Simulation summary

* single-layer SnS-type Si2STe with upper Si/S and lower Si/Te atoms, coherent polarization switching at fixed lattice, s = path length over all atoms: r²SCAN+rVV10 (remark: not checked against measurements; the gap closes away from the polar form, so it's sensitive to the k-mesh) E(s = 5.2 Å) − E_initial 0.0 meV per 4-atom cell